Simulation summary

SiHCl3 adsorbed on Si-terminated TaSi2(10-12) precovered with 7.9 CH3 per nm², 1.53 nm² cell
functional: rev-vdW-DF2
remark: this method missed its lab check on clean surfaces; the surface itself rearranges; an adsorbed state may be short-lived; the layer has a lower arrangement that the search missed
weakening of adsorption relative to the clean surface (positive if weaker): 0.03 eV